gas-phase abstraction from BCl3 by CH3 to form BCl2 and CH3Cl | transition-state theory with Eckart tunneling on r2SCAN-D4//ωB97X-D3(BJ) | log10 of the high-pressure-limit rate constant (cm³ molecule⁻¹ s⁻¹) at 100 °C -30.7 | log10 of the high-pressure-limit rate constant (cm³ molecule⁻¹ s⁻¹) at 200 °C -26.9 | log10 of the high-pressure-limit rate constant (cm³ molecule⁻¹ s⁻¹) at 300 °C -24.4 | log10 of the high-pressure-limit rate constant (cm³ molecule⁻¹ s⁻¹) at 400 °C -22.6